Formula  Space group  System  lab value  Functional  Phonon contribution to the basal-plane electrical resistivity at 300 K [micro-ohm cm]  e-ph resistivity at 300 K (I ∥ c) [micro-ohm cm]  EPC constant λ  Electron MFP at 300 K [nm]
AlNi₂Ca  #166  same cell size and shape as CaNi₂Ga  -  r2SCAN  8.549  48.00  0.306  9.028
Y2S  P4/nmm  -  -  PBEsol  65.06  101.2  0.427  3.351
AlCuTi  #129  -  -  r2SCAN  32.83  40.19  0.574  6.566
PtSrSi₃  #107  -  -  r2SCAN  20.76  30.45  0.508  7.666
InAu₅  #189  -  -  r2SCAN  10.84  7.427  0.493  11.43
AlAg₂Sr  #166  -  -  r2SCAN  8.254  48.46  0.389  10.97
MgLa₂Ca  #123  same cell size and shape as CaLa₂Zn  -  PBEsol  54.96  69.37  0.390  3.885
PtAu  P4/nmm  2 + 2 superlattice  Au0.5Pt0.5 (alloy): resistivity = 43.5 μΩ cm (quenched single-phase solid solution, approximate maximum near 50% Au)  PBEsol  9.506  12.39  0.423  11.52
TaPt2Ni  I4/mmm  -  -  r2SCAN  11.16  8.418  0.180  13.50
AlTaZrC  #186  -  -  r2SCAN  17.25  21.29  0.279  10.36
WTiC2  R-3m  -  -  PBEsol  28.70  35.29  0.837  3.938
Al₈HfSc₃  #156  -  -  r2SCAN  20.83  33.19  0.219  9.082